DFT results

HSE06 on r2SCAN geometries predicts that an O atom (bonded to 2 In and 1 Zn; 2.79 Å from the defect) at an O vacancy holding one H (charge -1; as H on metal; the missing O was bonded to 1 In, 2 Ga and 1 Zn; nearest metals Zn at 1.6 Å, In at 2.0 Å, Ga at 2.3 Å, In at 3.2 Å and Ga at 3.4 Å) in InGaZnO4 (amorphous, low density, 5.24 g/cm³) (remark: such values missed their lab check; a learned potential made the glass; it may ionize in a larger cell; metals trap two of the electrons, and in HSE06 such forms are almost never as stable as charge +1) has an oxygen-17 quadrupolar coupling C_Q of 4.65 MHz.